formula  case  method  remark  mean ICOHP in the starting surface of the aluminum–aluminum back bonds that remain intact, surface Al subsequently bonded to 4 added H [eV]  back-bond strength as mean ICOHP after modification, intact Al–Al bonds of surface Al bonded to 4 added H [eV]
initially clean Al(110) after adsorption of 17.8 H atoms per nm²  0.90 nm² slab cell  r²SCAN+rVV10  a rebuilt layer, which a real surface needn't reach; from a provisional projection  -2.26  -1.80